LDA run on NiCu2 (P-3m1) finished: lowest optical-branch frequency at the BZ center (negative for an imaginary mode) = 111.0 cm-1